- CdAlGe3Si3AsS (R3m): r2SCAN mass per unit volume 4.08 g/cm³, E_coh 3.87 eV per atom
- TlInS2 (I4cm): r2SCAN mass per unit volume 6.08 g/cm³, formation energy with respect to competing phases 18 meV per atom, E_coh 3.28 eV per atom
- NiSeO4 (Cmcm): r2SCAN+U mass per unit volume 4.77 g/cm³; vs lab value: density 4.808 g/cm³ (NiSO4 type, 298 K, X-ray density, X-ray powder diffraction)
- LuHf3Pt4Sn4 (P-43m): r2SCAN mass per unit volume 12.51 g/cm³, formation energy with respect to competing phases 9 meV per atom, E_coh 6.02 eV per atom, DOS at the Fermi level 0.41 per eV per atom
- LaPr4Ga (P-3m1): PBEsol mass per unit volume 6.68 g/cm³, formation energy with respect to competing phases 116 meV per atom, DOS at the Fermi level 1.36 per eV per atom
- CuAuAsP3 (P-1): r2SCAN+rVV10 mass per unit volume 6.66 g/cm³, formation energy with respect to competing phases 65 meV per atom, E_coh 3.67 eV per atom
- ε1-Cu3Ge: PBEsol mass per unit volume 8.95 g/cm³, formation energy with respect to competing phases -18 meV per atom, DOS at the Fermi level 0.27 per eV per atom
- LuCuO2 (R-3m): r2SCAN+U mass per unit volume 7.74 g/cm³, formation energy with respect to competing phases 24 meV per atom
- Co2AlGe2 (P3m1): r2SCAN+rVV10 mass per unit volume 7.40 g/cm³, formation energy with respect to competing phases 39 meV per atom, E_coh 4.60 eV per atom, DOS at the Fermi level 0.29 per eV per atom
- Ti3O5 (C2/m): r2SCAN+U mass per unit volume 4.16 g/cm³, formation energy with respect to competing phases 42 meV per atom; vs lab value: Ti3O5 (monoclinic, C2/m): density 4.24 g/cm³ (X-ray density)
- MgSn2S4 (Fd-3m): r2SCAN+rVV10 mass per unit volume 3.96 g/cm³, formation energy with respect to competing phases 157 meV per atom, E_coh 3.71 eV per atom, DOS at the Fermi level 0.61 per eV per atom
- Re6CN (P-6m2): r2SCAN mass per unit volume 19.32 g/cm³, E_coh 7.29 eV per atom, DOS at the Fermi level 0.432 per eV per atom
- YScGaSbO7 (Imma): r2SCAN mass per unit volume 5.74 g/cm³, E_coh 5.79 eV per atom
- Hf2NbC3 (P-3m1): r2SCAN mass per unit volume 11.17 g/cm³, formation energy with respect to competing phases 1 meV per atom, E_coh 7.95 eV per atom, DOS at the Fermi level 0.25 per eV per atom
- CaMgAlCN (P3m1): r2SCAN mass per unit volume 3.00 g/cm³, formation energy with respect to competing phases 134 meV per atom, E_coh 4.60 eV per atom
- LuTi2B4C (R-3m): r2SCAN mass per unit volume 6.87 g/cm³, formation energy with respect to competing phases 38 meV per atom, E_coh 6.70 eV per atom, DOS at the Fermi level 0.20 per eV per atom
- FePt2SbO8 (P2): r2SCAN+U mass per unit volume 8.89 g/cm³, formation energy with respect to competing phases 25 meV per atom
- Sr3Nb3Mo4S14F3 (P-6): r2SCAN mass per unit volume 4.32 g/cm³, formation energy with respect to competing phases 49 meV per atom, E_coh 5.11 eV per atom
- MoTc6Ge (P-6m2): r2SCAN mass per unit volume 10.93 g/cm³, formation energy with respect to competing phases 134 meV per atom, E_coh 5.82 eV per atom, DOS at the Fermi level 0.77 per eV per atom
- NaVO3 (Cc): r2SCAN+rVV10 mass per unit volume 3.78 g/cm³, formation energy with respect to competing phases 37 meV per atom, E_coh 5.41 eV per atom; vs lab value: NaVO3 (β, metamunirite, Pnma): density 2.92 g/cm³ (calculated from unit cell, X-ray)
- MnFeSi2 (P21): r2SCAN mass per unit volume 6.11 g/cm³, formation energy with respect to competing phases 36 meV per atom, E_coh 4.60 eV per atom, DOS at the Fermi level 0.48 per eV per atom
- MnCoP4 (P21212): r2SCAN mass per unit volume 5.15 g/cm³, formation energy with respect to competing phases 91 meV per atom, E_coh 4.02 eV per atom
- BaSr3Cu2O6 (Pmm2): r2SCAN mass per unit volume 5.69 g/cm³, formation energy with respect to competing phases 20 meV per atom, E_coh 4.95 eV per atom
- DyCo3B2 (P6/mmm): r2SCAN mass per unit volume 9.38 g/cm³, formation energy with respect to competing phases 20 meV per atom, DOS at the Fermi level 0.32 per eV per atom